Relaxed structures from a DFT study of La at the coincidence interface of Mo(001) with TiN(001)

They can include metastable forms and reference structures, such as a clean host or a free molecule. Learned potentials proposed many of the starting structures, and made any amorphous part.

A periodic cell (1 La and 127 Mo atoms), relaxed in r2SCAN:
128
Lattice="12.6031 0 0 0 12.6031 0 0 0 12.6031" pbc="T T T"
Mo 1.612 1.612 1.608
Mo 4.743 1.58 1.578
Mo 7.865 1.579 1.578
Mo 10.995 1.613 1.607
Mo 1.583 4.74 1.577
Mo 4.731 4.727 1.573
Mo 7.877 4.728 1.573
Mo 11.026 4.741 1.577
Mo 1.583 7.862 1.577
Mo 4.731 7.874 1.573
Mo 7.878 7.875 1.572
Mo 11.025 7.862 1.578
Mo 1.615 10.99 1.607
Mo 4.744 11.023 1.577
Mo 7.866 11.022 1.578
Mo 10.997 10.992 1.606
Mo 3.148 3.146 3.143
Mo 9.458 3.146 3.143
Mo 3.148 9.456 3.143
Mo 9.46 9.457 3.142
Mo 0.003 0 3.229
Mo 3.164 -0.001 3.159
Mo 6.304 0 3.153
Mo 9.444 0 3.158
Mo 0.003 3.162 3.159
Mo 6.304 3.154 3.152
Mo 0.003 6.301 3.153
Mo 3.156 6.301 3.152
Mo 6.304 6.301 3.152
Mo 9.452 6.301 3.151
Mo 0.003 9.441 3.158
Mo 6.304 9.449 3.151
Mo 1.583 1.579 4.738
Mo 4.73 1.575 4.725
Mo 7.878 1.575 4.725
Mo 11.025 1.58 4.738
Mo 1.578 4.728 4.726
Mo 4.731 4.728 4.726
Mo 7.876 4.729 4.726
Mo 11.03 4.727 4.725
Mo 1.579 7.874 4.726
Mo 4.732 7.874 4.726
Mo 7.878 7.874 4.726
Mo 11.03 7.875 4.725
Mo 1.584 11.022 4.738
Mo 4.731 11.027 4.725
Mo 7.879 11.028 4.725
Mo 11.026 11.023 4.737
Mo 0.003 -0.001 6.299
Mo 3.158 -0.001 6.299
Mo 6.304 -0.001 6.299
Mo 9.451 -0.001 6.299
Mo 0.003 3.154 6.299
Mo 3.157 3.153 6.299
Mo 6.304 3.153 6.299
Mo 9.451 3.153 6.299
Mo 0.003 6.301 6.299
Mo 3.157 6.301 6.299
Mo 6.304 6.301 6.299
Mo 9.452 6.301 6.298
Mo 0.003 9.447 6.299
Mo 3.158 9.448 6.299
Mo 6.305 9.449 6.298
Mo 9.452 9.449 6.298
Mo 1.583 1.579 7.861
Mo 4.73 1.574 7.873
Mo 7.878 1.575 7.872
Mo 11.025 1.58 7.859
Mo 1.579 4.726 7.873
Mo 4.732 4.728 7.872
Mo 7.877 4.728 7.872
Mo 11.03 4.728 7.872
Mo 1.579 7.874 7.873
Mo 4.733 7.873 7.872
Mo 7.878 7.873 7.872
Mo 11.031 7.874 7.872
Mo 1.584 11.022 7.86
Mo 4.731 11.027 7.872
Mo 7.879 11.027 7.873
Mo 11.026 11.023 7.86
Mo 3.165 -0.001 9.44
Mo 6.305 -0.001 9.445
Mo 9.445 -0.001 9.439
Mo 0.003 3.161 9.44
Mo 6.305 3.153 9.447
Mo 0.003 6.301 9.445
Mo 3.157 6.301 9.447
Mo 6.305 6.301 9.446
Mo 9.453 6.3 9.446
Mo 0.003 9.44 9.439
Mo 6.305 9.448 9.445
Mo 0.003 12.602 9.369
Mo 3.149 3.145 9.455
Mo 9.461 3.146 9.454
Mo 3.151 9.456 9.455
Mo 9.461 9.456 9.454
Mo 1.613 1.609 10.991
Mo 4.743 1.579 11.02
Mo 7.865 1.579 11.02
Mo 10.995 1.611 10.991
Mo 1.583 4.739 11.02
Mo 4.731 4.727 11.025
Mo 7.878 4.727 11.025
Mo 11.026 4.74 11.021
Mo 1.583 7.861 11.02
Mo 4.733 7.874 11.025
Mo 7.878 7.875 11.024
Mo 11.026 7.861 11.021
Mo 1.614 10.988 10.99
Mo 4.744 11.022 11.02
Mo 7.866 11.022 11.02
Mo 10.997 10.99 10.99
La 0.003 0 12.601
Mo 6.305 -0.001 12.6
Mo 9.375 0 12.6
Mo 0.002 3.23 12.601
Mo 3.163 3.161 12.601
Mo 6.304 3.154 12.601
Mo 9.444 3.162 12.601
Mo 0.003 6.301 12.6
Mo 3.158 6.3 12.602
Mo 6.304 6.301 12.6
Mo 9.451 6.301 12.599
Mo 0.004 9.372 12.6
Mo 3.166 9.439 12.6
Mo 6.305 9.447 12.6
Mo 9.446 9.441 12.6
Mo 3.234 12.602 12.601

A periodic cell (1 La and 128 Mo atoms), relaxed in r2SCAN:
129
Lattice="12.6031 0 0 0 12.6031 0 0 0 12.6031" pbc="T T T"
Mo 0.005 0.015 0.002
Mo 3.138 0.016 0.003
Mo 6.272 3.037 0.008
Mo 9.481 3.05 0.005
Mo 3.151 3.167 0.002
Mo 12.599 3.166 0
Mo 0.065 6.313 0.001
Mo 3.079 6.311 0.005
Mo 9.906 6.648 0.008
Mo 5.812 6.686 0.009
Mo 0.021 9.495 0.003
Mo 3.117 9.497 0.003
Mo 6.283 9.535 0.008
Mo 9.463 9.529 0.007
Mo 6.291 12.593 0.006
Mo 9.455 12.595 0.003
Mo 7.875 1.498 1.592
Mo 1.572 1.586 1.577
Mo 4.705 1.556 1.584
Mo 11.041 1.557 1.581
Mo 1.571 4.725 1.584
Mo 4.725 4.705 1.605
Mo 11.026 4.704 1.604
Mo 1.569 7.898 1.596
Mo 7.873 7.967 1.614
Mo 7.875 11.033 1.586
Mo 11.036 11.049 1.589
Mo 1.57 11.05 1.579
Mo 4.709 11.05 1.591
Mo 4.62 7.99 1.685
Mo 11.116 7.979 1.666
Mo 7.876 4.4 2.019
Mo 0.005 0.008 3.155
Mo 3.14 0.009 3.157
Mo 0.006 3.149 3.154
Mo 3.14 3.148 3.156
Mo 6.224 3.054 3.239
Mo 9.527 3.053 3.239
Mo 0.01 6.302 3.165
Mo 3.131 6.301 3.167
Mo 6.267 6.324 3.156
Mo 9.478 6.32 3.156
Mo 0.012 9.481 3.184
Mo 3.126 9.484 3.188
Mo 6.295 9.473 3.176
Mo 9.452 9.47 3.172
Mo 6.289 12.582 3.166
Mo 9.46 12.581 3.165
Mo 4.695 1.546 4.743
Mo 11.052 1.546 4.741
Mo 1.571 1.573 4.727
Mo 1.571 4.722 4.731
Mo 4.713 4.722 4.742
Mo 11.033 4.723 4.74
Mo 1.569 7.87 4.742
Mo 4.718 7.876 4.745
Mo 7.873 7.859 4.732
Mo 11.027 7.876 4.741
Mo 1.57 11.028 4.731
Mo 4.718 11.018 4.739
Mo 7.873 11.009 4.737
Mo 11.026 11.017 4.737
Mo 7.873 1.53 4.752
Mo 7.874 4.712 4.799
Mo 6.281 3.126 6.3
Mo 9.465 3.125 6.298
Mo 0.007 3.154 6.301
Mo 3.136 3.154 6.302
Mo 3.143 6.302 6.306
Mo 6.291 6.299 6.308
Mo 9.453 6.299 6.307
Mo 12.601 6.301 6.304
Mo 6.298 9.439 6.306
Mo 9.447 9.439 6.305
Mo 3.146 9.452 6.306
Mo 12.598 9.45 6.305
Mo 3.145 12.601 6.301
Mo 6.296 12.578 6.303
Mo 9.449 12.577 6.302
Mo 12.601 12.599 6.301
Mo 7.871 4.711 7.815
Mo 4.686 1.539 7.859
Mo 7.872 1.524 7.85
Mo 11.058 1.538 7.856
Mo 1.571 1.57 7.878
Mo 1.572 4.721 7.877
Mo 4.709 4.725 7.864
Mo 11.036 4.723 7.861
Mo 1.57 7.868 7.871
Mo 4.718 7.876 7.871
Mo 7.871 7.856 7.889
Mo 11.025 7.874 7.872
Mo 1.57 11.025 7.878
Mo 4.716 11.016 7.87
Mo 7.872 11.007 7.872
Mo 11.027 11.015 7.87
Mo 6.184 3.026 9.349
Mo 9.562 3.027 9.345
Mo 3.135 0.004 9.45
Mo 0.011 3.146 9.449
Mo 0.007 6.3 9.446
Mo 3.131 6.298 9.445
Mo 0.01 9.478 9.426
Mo 3.126 9.481 9.424
Mo 6.29 9.473 9.437
Mo 9.453 9.469 9.436
Mo 6.284 12.574 9.443
Mo 9.459 12.574 9.441
Mo 0.004 0.005 9.45
Mo 3.132 3.146 9.451
Mo 6.271 6.321 9.468
Mo 9.47 6.318 9.464
Mo 7.873 4.306 10.535
Mo 4.62 7.99 10.934
Mo 11.115 7.976 10.948
Mo 4.699 1.549 11.027
Mo 7.873 1.482 11.016
Mo 11.046 1.548 11.027
Mo 1.57 1.583 11.031
Mo 1.571 4.724 11.024
Mo 4.729 4.698 11.004
Mo 11.019 4.699 11
Mo 1.569 7.897 11.015
Mo 7.873 7.997 11.009
Mo 1.571 11.048 11.031
Mo 4.709 11.049 11.02
Mo 7.873 11.034 11.026
Mo 11.035 11.045 11.021
La 7.843 5.514 12.537

A periodic cell (1 La, 73 Mo, 36 N and 36 Ti atoms), relaxed in r2SCAN with the first 26 atoms held:
146
Lattice="6.3013 6.3013 0 -6.3013 6.3013 0 -0.3913 -0.3913 23.6406" pbc="T T T"
Ti 0.128 2.231 19.224
N -2.032 6.373 19.151
Ti 2.118 4.221 19.257
N -4.114 4.291 19.339
Ti 0.077 6.375 19.267
Ti -2.03 8.482 19.267
Ti 2.101 8.51 19.252
Ti 0.106 10.506 19.252
Ti -2.035 4.213 19.351
N 0.045 4.298 19.352
N 4.235 4.281 19.358
N 2.178 6.338 19.358
Ti -4.191 6.37 19.351
Ti 4.269 6.372 19.354
N 0.043 8.448 19.354
N -4.107 8.45 19.352
N 0.029 0.049 19.465
N -2.054 2.132 19.465
Mo -3.588 4.816 21.495
Mo -0.289 4.812 21.5
Mo 2.977 5.08 21.509
Mo -3.592 8.115 21.5
Mo -0.277 8.128 21.508
Mo -0.518 1.585 21.584
Mo 3.044 7.966 21.555
Mo -0.438 11.449 21.555
Mo 0.056 5.323 0.937
Mo -3.079 8.46 0.938
Mo 0.071 2.173 0.961
Mo -3.085 5.318 0.95
Mo 3.196 5.297 0.951
Mo 0.05 8.454 0.95
Mo 3.191 8.471 0.958
Mo 0.068 11.595 0.958
Mo -1.518 3.746 2.478
Mo 1.637 3.738 2.469
Mo -4.658 6.884 2.477
Mo -1.514 6.888 2.458
Mo 1.626 6.885 2.478
Mo 4.781 6.883 2.523
Mo -1.517 10.028 2.478
Mo 1.633 10.036 2.485
Mo 0.062 2.164 4.063
Mo -3.09 5.313 4.088
Mo 0.06 5.323 4.061
Mo 3.209 5.309 4.088
Mo -3.08 8.462 4.062
Mo 0.06 8.462 4.094
Mo 3.2 8.464 4.068
Mo 0.061 11.603 4.068
Mo -1.523 3.746 5.59
Mo 1.646 3.747 5.588
Mo -4.657 6.879 5.589
Mo -1.508 6.894 5.62
Mo 1.631 6.893 5.624
Mo 4.777 6.877 5.601
Mo -1.508 10.033 5.625
Mo 1.629 10.032 5.625
Mo 0.064 2.164 7.114
Mo -3.087 5.314 7.225
Mo 0.062 5.337 7.181
Mo 3.213 5.311 7.221
Mo -3.063 8.463 7.181
Mo 3.192 8.464 7.173
Mo 0.062 11.594 7.175
Mo 0.062 8.463 7.259
Mo -1.422 3.66 8.631
Mo 1.554 3.652 8.636
Mo -4.744 6.979 8.632
Mo 4.872 6.971 8.63
Mo -1.584 6.818 8.77
Mo 1.714 6.81 8.765
Mo -1.589 10.112 8.768
Mo 1.718 10.119 8.76
Mo 0.058 5.341 10.245
Mo -3.054 8.458 10.245
Mo 3.211 8.457 10.215
Mo 0.052 11.607 10.221
Mo 0.068 2.162 10.63
La 0.091 8.479 10.661
Mo -2.195 4.399 11.012
Mo 2.298 4.398 11.014
Mo -4.008 6.213 11.013
Mo 4.109 6.212 11.024
Ti 0.053 0.061 12.93
Ti -2.044 2.158 12.929
N 0.052 2.155 12.886
Ti 2.148 2.16 12.94
Ti 0.056 4.251 12.937
N 0.057 6.403 12.929
N -2.002 8.462 12.929
Ti -4.212 4.192 13.016
N -2.044 4.257 13.021
N 2.155 4.258 13.03
N -4.148 6.361 13.022
Ti -1.975 6.43 12.995
Ti 2.091 6.426 13.008
N 4.258 6.362 13.035
N 2.11 8.46 12.974
Ti -1.978 10.495 13.006
N 0.055 10.517 12.971
Ti 0.054 8.459 13.296
Ti -2.043 4.254 15.041
Ti -4.15 6.362 15.041
N 0.056 0.065 15.081
N -2.038 2.159 15.079
Ti 0.054 2.158 15.099
N 2.15 2.158 15.066
N -4.141 4.264 15.092
N 0.054 4.253 15.066
Ti 2.155 4.257 15.061
N 4.257 4.263 15.09
Ti 0.062 6.327 15.116
N -2.046 6.359 15.058
N 2.159 6.36 15.09
Ti 4.258 6.362 15.061
Ti -2.078 8.467 15.115
Ti 2.194 8.462 15.143
Ti 0.056 10.598 15.143
N 0.058 8.463 15.204
N 0.057 2.162 17.181
N -2.042 4.247 17.21
Ti -4.116 4.288 17.214
Ti 0.037 4.269 17.211
N 2.156 4.26 17.187
Ti 4.252 4.298 17.231
Ti -2.059 6.346 17.204
N -4.159 6.363 17.211
N 0.064 6.352 17.215
Ti 2.195 6.356 17.231
N 4.266 6.37 17.23
Ti -4.137 8.442 17.21
Ti 0.043 8.447 17.193
N -2.053 8.47 17.214
N 2.17 8.462 17.219
N 0.056 10.575 17.22
Ti 0.038 0.072 17.266
Ti -2.032 2.141 17.266
Mo -1.911 6.493 22.919
Mo 1.242 3.345 22.965
Mo -1.909 3.369 23.003
Mo -5.035 6.495 23.003
Mo 1.22 6.498 22.965
Mo -1.906 9.625 22.965
Mo 1.232 9.635 22.975
Mo 4.382 6.486 23.151

A periodic cell (1 La, 73 Mo, 36 N and 36 Ti atoms), relaxed in r2SCAN with the first 26 atoms held:
146
Lattice="6.3013 6.3013 0 -6.3013 6.3013 0 -0.3913 -0.3913 23.6406" pbc="T T T"
Ti 0.128 2.231 19.224
N -2.032 6.373 19.151
Ti 2.118 4.221 19.257
N -4.114 4.291 19.339
Ti 0.077 6.375 19.267
Ti -2.03 8.482 19.267
Ti 2.101 8.51 19.252
Ti 0.106 10.506 19.252
Ti -2.035 4.213 19.351
N 0.045 4.298 19.352
N 4.235 4.281 19.358
N 2.178 6.338 19.358
Ti -4.191 6.37 19.351
Ti 4.269 6.372 19.354
N 0.043 8.448 19.354
N -4.107 8.45 19.352
N 0.029 0.049 19.465
N -2.054 2.132 19.465
Mo -3.588 4.816 21.495
Mo -0.289 4.812 21.5
Mo 2.977 5.08 21.509
Mo -3.592 8.115 21.5
Mo -0.277 8.128 21.508
Mo -0.518 1.585 21.584
Mo 3.044 7.966 21.555
Mo -0.438 11.449 21.555
Mo 0.071 2.172 0.969
Mo -3.085 5.318 0.959
Mo 0.057 5.324 0.951
Mo 3.196 5.297 0.961
Mo -3.076 8.459 0.952
Mo 0.051 8.453 0.955
Mo 3.191 8.469 0.974
Mo 0.067 11.594 0.973
Mo -1.518 3.744 2.49
Mo 1.637 3.738 2.481
Mo -4.659 6.884 2.49
Mo -1.515 6.887 2.48
Mo 1.626 6.885 2.498
Mo 4.781 6.882 2.536
Mo -1.517 10.028 2.498
Mo 1.633 10.035 2.506
Mo 0.061 2.162 4.068
Mo -3.091 5.311 4.105
Mo 0.059 5.318 4.09
Mo 3.209 5.309 4.106
Mo -3.084 8.461 4.091
Mo 0.059 8.46 4.098
Mo 3.202 8.463 4.098
Mo 0.06 11.604 4.098
Mo -1.52 3.741 5.603
Mo 1.643 3.743 5.599
Mo -4.662 6.88 5.603
Mo 4.778 6.878 5.618
Mo -1.515 6.887 5.659
Mo 1.637 6.886 5.662
Mo -1.515 10.038 5.663
Mo 1.634 10.035 5.664
Mo 0.062 2.162 7.112
Mo 0.062 5.352 7.231
Mo -3.049 8.462 7.23
Mo 0.059 8.461 7.21
Mo 3.172 8.462 7.231
Mo 0.062 11.574 7.231
Mo -3.087 5.312 7.262
Mo 3.212 5.31 7.257
Mo -1.467 3.693 8.625
Mo 1.594 3.693 8.624
Mo -4.707 6.933 8.624
Mo 4.83 6.929 8.63
Mo -1.575 6.828 8.844
Mo 1.697 6.823 8.838
Mo -1.576 10.097 8.842
Mo 1.699 10.099 8.838
Mo 0.068 8.465 10.02
La 0.057 2.159 10.511
Mo 0.064 5.719 10.629
Mo -2.69 8.466 10.625
Mo 2.806 8.458 10.626
Mo 0.059 11.211 10.62
Mo -2.196 4.409 10.992
Mo 2.309 4.413 10.996
Mo -3.995 6.208 10.993
Mo 4.111 6.211 11.002
Ti 0.06 8.463 12.646
N 0.059 6.344 12.841
N -2.059 8.462 12.838
N 2.177 8.46 12.857
N 0.057 10.579 12.857
Ti 0.058 0.093 13.037
Ti -2.008 2.161 13.039
N 0.053 2.155 13.044
Ti 2.123 2.163 13.038
Ti -4.207 4.195 13.021
Ti 0.06 4.225 13.038
N -2.053 4.272 13.023
N 2.17 4.272 13.033
N -4.132 6.351 13.024
Ti -1.978 6.425 13.008
Ti 2.098 6.424 13.022
N 4.25 6.352 13.037
Ti -1.978 10.501 13.02
N 0.06 8.463 15.028
N -2.056 2.16 15.115
N -4.141 4.263 15.081
Ti -2.043 4.258 15.059
N 0.056 4.276 15.102
Ti 2.158 4.26 15.078
N 4.261 4.264 15.082
N -6.243 6.348 15.116
Ti -4.145 6.359 15.059
N -2.044 6.361 15.051
Ti 0.061 6.388 15.06
N 2.161 6.364 15.082
Ti 4.261 6.362 15.079
N -4.128 8.46 15.102
Ti -2.015 8.466 15.059
Ti 2.132 8.464 15.087
Ti 0.059 10.536 15.086
Ti 0.059 2.162 15.151
N 0.056 2.16 17.216
Ti -4.125 4.28 17.191
N -2.044 4.25 17.216
Ti 0.038 4.285 17.207
N 2.159 4.262 17.193
Ti 4.26 4.289 17.208
N -4.155 6.361 17.216
Ti -2.051 6.354 17.192
N 0.065 6.366 17.188
Ti 2.185 6.362 17.208
N 4.263 6.366 17.235
Ti -4.12 8.443 17.206
Ti 0.046 8.45 17.204
N -2.039 8.47 17.187
N 2.158 8.463 17.191
N 0.059 10.562 17.191
Ti 0.041 0.055 17.257
Ti -2.049 2.144 17.257
Mo -1.912 6.493 22.931
Mo 1.243 3.345 22.971
Mo -1.909 3.369 23.01
Mo -5.036 6.496 23.009
Mo 1.223 6.498 22.973
Mo -1.906 9.628 22.973
Mo 1.233 9.636 22.984
Mo 4.384 6.487 23.158

A periodic cell (1 La, 73 Mo, 36 N and 36 Ti atoms), relaxed in r2SCAN with the first 26 atoms held:
146
Lattice="6.3013 6.3013 0 -6.3013 6.3013 0 -0.3913 -0.3913 23.6406" pbc="T T T"
Ti 0.128 2.231 19.224
N -2.032 6.373 19.151
Ti 2.118 4.221 19.257
N -4.114 4.291 19.339
Ti 0.077 6.375 19.267
Ti -2.03 8.482 19.267
Ti 2.101 8.51 19.252
Ti 0.106 10.506 19.252
Ti -2.035 4.213 19.351
N 0.045 4.298 19.352
N 4.235 4.281 19.358
N 2.178 6.338 19.358
Ti -4.191 6.37 19.351
Ti 4.269 6.372 19.354
N 0.043 8.448 19.354
N -4.107 8.45 19.352
N 0.029 0.049 19.465
N -2.054 2.132 19.465
Mo -3.588 4.816 21.495
Mo -0.289 4.812 21.5
Mo 2.977 5.08 21.509
Mo -3.592 8.115 21.5
Mo -0.277 8.128 21.508
Mo -0.518 1.585 21.584
Mo 3.044 7.966 21.555
Mo -0.438 11.449 21.555
Mo 3.194 5.328 0.949
Mo -3.088 5.351 0.946
Mo 0.053 5.355 0.94
Mo -3.083 8.494 0.944
Mo 0.048 8.488 0.946
Mo 0.068 2.204 0.963
Mo 3.19 8.504 0.964
Mo 0.066 11.627 0.969
Mo -1.522 3.792 2.481
Mo 1.632 3.784 2.474
Mo -4.662 6.933 2.49
Mo -1.519 6.937 2.456
Mo 1.625 6.935 2.473
Mo 4.781 6.934 2.539
Mo -1.52 10.079 2.487
Mo 1.63 10.086 2.496
Mo 0.057 2.224 4.067
Mo -3.096 5.38 4.071
Mo 0.055 5.382 4.062
Mo 3.206 5.376 4.072
Mo -3.093 8.53 4.079
Mo 0.054 8.533 4.081
Mo 3.204 8.531 4.087
Mo 0.057 11.672 4.09
Mo -1.517 3.826 5.59
Mo 1.629 3.826 5.589
Mo -4.672 6.961 5.616
Mo -1.519 6.972 5.588
Mo 1.631 6.972 5.591
Mo 4.781 6.961 5.633
Mo -1.524 10.13 5.646
Mo 1.635 10.127 5.65
Mo 0.057 2.244 7.143
Mo -3.086 5.406 7.191
Mo 0.056 5.431 7.152
Mo 3.2 5.404 7.191
Mo -3.073 8.552 7.204
Mo 0.054 8.574 7.188
Mo 3.187 8.553 7.205
Mo 0.057 11.69 7.227
Mo -1.636 7.003 8.645
Mo 1.75 7.005 8.643
Mo -1.434 3.712 8.675
Mo 1.555 3.708 8.678
Mo -4.754 7.111 8.724
Mo 4.869 7.113 8.732
Mo -1.687 10.256 8.797
Mo 1.804 10.257 8.801
Mo 0.058 8.885 10.037
Mo 0.057 11.514 10.305
Mo 0.058 2.217 10.505
La 0.062 5.873 10.544
Mo -2.399 8.416 10.907
Mo 2.508 8.412 10.916
Mo -2.309 4.181 10.988
Mo 2.427 4.187 10.99
Mo -3.884 6.262 10.957
Mo 3.994 6.269 10.965
N 0.056 2.115 12.896
Ti -6.244 6.355 12.922
Ti 0.06 8.431 12.903
Ti -1.98 2.121 13.023
Ti 2.093 2.123 13.024
Ti -4.24 4.216 13.01
N -2.044 4.215 13.037
Ti 0.061 4.164 13.036
N 2.161 4.216 13.045
N -4.143 6.328 13.004
N 0.058 6.317 13.014
N 4.26 6.328 13.017
N -2.052 8.423 12.96
N 2.17 8.422 12.976
Ti -1.946 10.522 13.006
N 0.056 10.552 12.951
Ti -1.992 6.327 13.061
Ti 2.111 6.326 13.073
Ti -2.026 8.442 15.049
N -2.05 2.132 15.11
Ti 0.057 2.128 15.134
N -4.143 4.239 15.089
Ti -2.045 4.223 15.069
N 0.057 4.23 15.101
Ti 2.16 4.227 15.088
N -6.244 6.336 15.087
Ti -4.162 6.334 15.058
N -2.054 6.333 15.082
Ti 0.061 6.344 15.111
N 2.169 6.336 15.111
Ti 4.276 6.339 15.078
N -4.135 8.431 15.096
N 0.059 8.443 15.062
Ti 2.144 8.44 15.072
N -2.04 10.541 15.088
Ti 0.059 10.542 15.129
N 0.057 2.146 17.197
N -2.045 4.235 17.222
N 2.16 4.248 17.198
Ti -4.124 4.271 17.209
Ti 0.038 4.265 17.212
Ti 4.259 4.284 17.225
N -4.157 6.348 17.214
Ti -2.053 6.335 17.203
Ti 2.189 6.348 17.226
N 0.066 6.351 17.217
N 4.265 6.354 17.233
Ti -4.124 8.43 17.207
Ti 0.047 8.439 17.207
N -2.042 8.46 17.19
N 2.159 8.452 17.193
N 0.058 10.555 17.207
Ti 0.04 0.05 17.271
Ti -2.046 2.129 17.257
Mo -1.912 6.51 22.919
Mo -1.909 3.385 23.004
Mo 1.243 3.362 22.967
Mo -5.037 6.512 23.007
Mo 1.221 6.515 22.962
Mo -1.906 9.644 22.969
Mo 1.229 9.654 22.979
Mo 4.383 6.502 23.159

A periodic cell (1 La, 73 Mo, 36 N and 36 Ti atoms), relaxed in r2SCAN with the first 26 atoms held:
146
Lattice="6.3013 6.3013 0 -6.3013 6.3013 0 -0.3913 -0.3913 23.6406" pbc="T T T"
Ti 0.128 2.231 19.224
N -2.032 6.373 19.151
Ti 2.118 4.221 19.257
N -4.114 4.291 19.339
Ti 0.077 6.375 19.267
Ti -2.03 8.482 19.267
Ti 2.101 8.51 19.252
Ti 0.106 10.506 19.252
Ti -2.035 4.213 19.351
N 0.045 4.298 19.352
N 4.235 4.281 19.358
N 2.178 6.338 19.358
Ti -4.191 6.37 19.351
Ti 4.269 6.372 19.354
N 0.043 8.448 19.354
N -4.107 8.45 19.352
N 0.029 0.049 19.465
N -2.054 2.132 19.465
Mo -3.588 4.816 21.495
Mo -0.289 4.812 21.5
Mo 2.977 5.08 21.509
Mo -3.592 8.115 21.5
Mo -0.277 8.128 21.508
Mo -0.518 1.585 21.584
Mo 3.044 7.966 21.555
Mo -0.438 11.449 21.555
Mo -3.121 5.318 0.948
Mo 0.019 5.322 0.943
Mo 3.16 5.296 0.948
Mo 0.011 8.452 0.946
Mo 0.035 2.172 0.967
Mo -3.115 8.46 0.95
Mo 3.155 8.469 0.963
Mo 0.03 11.594 0.966
Mo -1.57 3.744 2.483
Mo 1.584 3.736 2.484
Mo -4.711 6.884 2.494
Mo -1.569 6.887 2.471
Mo 1.573 6.883 2.475
Mo 4.73 6.882 2.531
Mo -1.573 10.028 2.489
Mo 1.579 10.034 2.484
Mo -0.004 2.161 4.069
Mo -3.163 5.311 4.075
Mo -0.014 5.313 4.08
Mo 3.136 5.306 4.075
Mo -3.156 8.461 4.085
Mo -0.018 8.46 4.084
Mo 3.133 8.461 4.073
Mo -0.013 11.608 4.088
Mo -1.608 3.732 5.592
Mo 1.558 3.735 5.617
Mo -4.745 6.883 5.619
Mo -1.611 6.88 5.647
Mo 1.546 6.885 5.595
Mo 4.69 6.887 5.609
Mo 1.544 10.034 5.598
Mo -1.61 10.041 5.65
Mo -0.024 2.159 7.144
Mo -3.186 5.301 7.194
Mo -0.031 5.331 7.207
Mo 3.113 5.315 7.191
Mo -3.168 8.46 7.231
Mo -0.061 8.459 7.195
Mo 3.089 8.46 7.155
Mo -0.032 11.59 7.208
Mo 1.518 6.77 8.648
Mo 1.414 3.648 8.726
Mo -1.484 3.651 8.681
Mo -4.888 6.973 8.726
Mo 4.819 6.962 8.683
Mo 1.522 10.151 8.652
Mo -1.74 6.709 8.807
Mo -1.738 10.209 8.804
Mo -0.369 8.457 10.038
Mo -2.989 8.464 10.319
Mo -0.003 2.159 10.511
La 2.646 8.457 10.547
Mo 0.112 5.999 10.905
Mo 0.111 10.92 10.909
Mo -1.969 4.518 10.991
Mo 2.254 4.524 10.958
Mo -4.05 6.095 10.957
Mo 4.334 6.1 11
N 0.097 2.158 12.896
Ti 2.162 2.163 12.932
N -2.031 8.463 12.914
Ti 0.089 8.465 12.906
Ti 0.096 0.123 13.021
Ti -1.948 2.16 13.032
Ti 0.1 4.196 13.024
N -1.996 4.261 13.037
N 2.193 4.262 13.013
N -4.11 6.361 13.004
N 0.098 6.351 12.958
Ti -1.998 6.458 13.001
N 2.206 8.459 13.029
Ti -2 10.469 13.007
N 0.097 10.574 12.972
Ti -4.112 4.21 13.072
Ti 2.193 6.41 13.071
N 4.305 6.362 13.052
N -2.012 2.16 15.113
Ti 0.092 2.161 15.133
Ti 2.183 4.246 15.078
N -4.115 4.27 15.111
Ti -2.009 4.26 15.07
N 0.085 4.268 15.097
N -6.215 6.356 15.111
Ti -4.122 6.374 15.057
N -2.021 6.362 15.059
Ti 0.083 6.375 15.05
N 2.186 6.356 15.111
Ti 4.295 6.359 15.091
N -4.117 8.461 15.072
Ti -2.021 8.468 15.1
N 0.079 8.463 15.06
Ti 2.174 8.464 15.131
Ti 0.079 10.55 15.07
N -2.018 10.564 15.088
N 0.072 2.16 17.196
N -2.03 4.25 17.22
Ti -4.108 4.285 17.21
Ti 0.051 4.282 17.206
N 2.171 4.261 17.192
Ti 4.269 4.29 17.225
N -4.144 6.362 17.215
Ti -2.043 6.355 17.201
N 0.077 6.364 17.191
Ti 2.204 6.36 17.227
N 4.277 6.367 17.239
Ti -4.115 8.442 17.215
N -2.031 8.47 17.203
Ti 0.055 8.451 17.205
N 2.174 8.463 17.22
N 0.071 10.564 17.192
Ti 0.051 0.056 17.257
Ti -2.028 2.143 17.265
Mo -1.932 6.493 22.926
Mo 1.223 3.342 22.972
Mo -1.928 3.369 23.006
Mo -5.053 6.498 23.011
Mo 1.204 6.497 22.962
Mo -1.926 9.628 22.97
Mo 1.212 9.638 22.975
Mo 4.364 6.488 23.155
